Computed values

Compound & Space group & System & Functional & Remark & e²qQ/h (⁹¹Zr) [MHz] \\
\hline
ordered Hf$_{0.5}$Zr$_{0.5}$O$_2$ & Pc & nearest-neighbor F$_{\mathrm{O}}$–Y$_{\mathrm{Zr}}$ pair, polar orthorhombic phase, Hf and Zr in alternate (001) planes, charge -1, spin 1/2, on the O site with 1 Hf and 2 Zr at a mean 2.11 Å, about C1 symmetry, nucleus: Zr with 6 O at 2.11 to 2.40 Å and 1 F at 2.19 Å, with the most spin & DD-PBE0 on HSE06 geometries & not checked against measurements; this charge is never the stable one & 22.8 \\